Compound  Symmetry  Case  Theory  Remark  Result  expt.
zincblende Si0.5Ge0.5  -  under uniaxial strain of +2% in the [111] direction  LDA  -  lowest optical phonon at the zone centre (negative if imaginary) 404.8 cm⁻¹  -
calcium carbodiimide  R-3m  under biaxial strain of +1% in the (0001) plane, other dimensions fixed  GGA-PBEsol  -  lowest optical phonon at the zone centre (negative if imaginary) 241.9 cm⁻¹; mean electronic relative permittivity 3.413; long-wavelength refractive index (mean over directions) 1.847  -
KScSn2O6  Amm2  -  MACE-MPA-0 (machine-learned potential)  -  lowest optical phonon at the zone centre (negative if imaginary) 57.51 cm⁻¹  -
TiW  Cmmm  -  LDA  -  lowest optical phonon at the zone centre (negative if imaginary) 160.3 cm⁻¹  -
cubic BaZrO3  Pm-3m  at 4 GPa  r²SCAN  -  lowest optical phonon at the zone centre (negative if imaginary) 114.4 cm⁻¹  -
AlB2-type molybdenum diboride  -  -  LDA  doubtful: differences from other cells or methods may come from unequal k-meshes, smearings or other settings  lowest optical phonon at the zone centre (negative if imaginary) 295.4 cm⁻¹  -
NbW  Cmmm  lattice fixed to that of VW  GGA-PBEsol  -  lowest optical phonon at the zone centre (negative if imaginary) 204.2 cm⁻¹  -
BaCu3Ga4  P4/mmm  -  PET-OMat-S (machine-learned potential)  -  lowest optical phonon at the zone centre (negative if imaginary) 66.58 cm⁻¹  -
SrPtSb  P-6m2  +0.75% biaxial strain in the (0001) plane  GGA-PBE  -  lowest optical phonon at the zone centre (negative if imaginary) 69.37 cm⁻¹  -
gamma-titanium monoaluminide  P4/mmm  -  GGA-PBE  -  lowest optical phonon at the zone centre (negative if imaginary) 263.8 cm⁻¹  -
trigonal tellurium  -  -0.75% isotropic strain within the (11-20) plane  PET-MAD-S 1.6+D3(BJ) (machine-learned potential)  -  lowest optical phonon at the zone centre (negative if imaginary) 87.23 cm⁻¹  -
In4P2AsSb  R3m  -  MACE-MPA-0 (machine-learned potential)  -  lowest optical phonon at the zone centre (negative if imaginary) 31.45 cm⁻¹  -
Fe2PtNi5  Pmmm  -  EAM (force field)  -  lowest optical phonon at the zone centre (negative if imaginary) 111.5 cm⁻¹  -
YAgOS  I-4m2  at 2 GPa  PET-MAD-S 1.6 (machine-learned potential)  -  lowest optical phonon at the zone centre (negative if imaginary) -239.7 cm⁻¹  -
Ge2SSe3  C2  -  r²SCAN  -  lowest optical phonon at the zone centre (negative if imaginary) 57.89 cm⁻¹; mean electronic relative permittivity 6.217; long-wavelength refractive index (mean over directions) 2.493  -
ordered AlTe0.5Se0.5  R3m  -  CHGNet 0.3.0+D3(BJ) (machine-learned potential)  -  lowest optical phonon at the zone centre (negative if imaginary) 15.08 cm⁻¹  -
Ga2AsCl  Pmn21  -  r²SCAN  -  lowest optical phonon at the zone centre (negative if imaginary) 42.16 cm⁻¹  -
Pb2ZrTiO6  Amm2  -  SevenNet-l3i5 (machine-learned potential)  -  lowest optical phonon at the zone centre (negative if imaginary) 21.08 cm⁻¹  -
RbBiF6  R-3  -  r²SCAN  -  lowest optical phonon at the zone centre (negative if imaginary) 74.30 cm⁻¹; mean electronic relative permittivity 2.218; long-wavelength refractive index (mean over directions) 1.489; birefringence (extraordinary less ordinary index) 0.018  -
ZnSn3O4  I4mm  under uniaxial strain of +1% in the [001] direction  PBE+D3(BJ)  -  lowest optical phonon at the zone centre (negative if imaginary) 80.11 cm⁻¹; mean electronic relative permittivity 7.340; long-wavelength refractive index (mean over directions) 2.709  -
TaW  Cmmm  under uniaxial strain of +3% in the [100] direction  GGA-PBEsol  -  lowest optical phonon at the zone centre (negative if imaginary) 141.2 cm⁻¹  -
antifluorite dilithium telluride  -  -  GGA-PBEsol  -  lowest optical phonon at the zone centre (negative if imaginary) 260.9 cm⁻¹; mean electronic relative permittivity 5.078; long-wavelength refractive index (mean over directions) 2.253; birefringence (extraordinary less ordinary index) 0.000  -
BaAlSn  P-6m2  lattice fixed to that of BaAlGe  PET-MAD-S 1.6 (machine-learned potential)  -  lowest optical phonon at the zone centre (negative if imaginary) -76.05 cm⁻¹  -
wurtzite aluminium nitride  -  under uniaxial strain of +3% in the [11-20] direction, other dimensions fixed  GGA-PBEsol  -  lowest optical phonon at the zone centre (negative if imaginary) 235.8 cm⁻¹; mean electronic relative permittivity 4.629; long-wavelength refractive index (mean over directions) 2.151  unstrained AlN (P63mc): electronic permittivity 4.6, refractive index 2.2
IrCo3Si4  R3  under uniaxial strain of +1% in the [0001] direction  GGA-PBE  -  lowest optical phonon at the zone centre (negative if imaginary) 130.8 cm⁻¹  -
Al3Ti2  R-3m  -  SevenNet-l3i5 (machine-learned potential)  -  lowest optical phonon at the zone centre (negative if imaginary) 49.95 cm⁻¹  -
Pb2ZrSnO6  P4/mmm  lattice fixed to that of Ba2ZrSnO6  GGA-PBEsol  -  lowest optical phonon at the zone centre (negative if imaginary) -122.2 cm⁻¹  -
barium ferroniobate  Fm-3m  -  GGA-PBEsol  -  lowest optical phonon at the zone centre (negative if imaginary) 120.3 cm⁻¹  -
2H-WSe2  P63/mmc  -2% biaxial strain in the (0001) plane  optB88-vdW  -  lowest optical phonon at the zone centre (negative if imaginary) 21.83 cm⁻¹  -
Cs2TaNbO6  Pmm2  -  GGA-PBE  -  lowest optical phonon at the zone centre (negative if imaginary) 55.64 cm⁻¹; mean electronic relative permittivity 3.994; long-wavelength refractive index (mean over directions) 1.998  -
ZrNbSi2  Pmmm  pressurized to 7.5 GPa  GGA-PBE  -  lowest optical phonon at the zone centre (negative if imaginary) 59.38 cm⁻¹  -
YHfC2  R-3m  lattice fixed to that of YNbC2  PET-MAD-S 1.6 (machine-learned potential)  -  lowest optical phonon at the zone centre (negative if imaginary) 153.9 cm⁻¹  -